- Rb$_6$Au$_4$F in P4/mnc: r2SCAN V/N 35 Å³/atom
- ZrV$_2$Ga$_2$ in I4/mmm: r2SCAN V/N 16 Å³/atom